First-principles data

(101)-oriented GaCd2AgO4 surface [I-42m, No. 121]
functional: DFT-r2SCAN
ionisation energy: 5.8 eV

(110)-oriented MnSiO3 surface [C2/c, No. 15]
functional: DFT-r2SCAN
ionisation energy: 5.7 eV